Calculated properties

Within binary-encounter-Bethe (BEB) theory on G0W0 levels//ωB97X-D3(BJ), gaseous Y(allyl)3 (name: tris(allyl)yttrium) (remark: not checked against measurements) is found to have an electron-impact total ionization cross section (TICS) at 8 eV of 0.188 Å², an electron-impact total ionization cross section (TICS) at 10 eV of 1.76 Å², an electron-impact total ionization cross section (TICS) at 12 eV of 3.41 Å², an electron-impact total ionization cross section (TICS) at 15 eV of 6.93 Å², an electron-impact total ionization cross section (TICS) at 20 eV of 13.4 Å² and an electron-impact total ionization cross section (TICS) at 30 eV of 22.5 Å².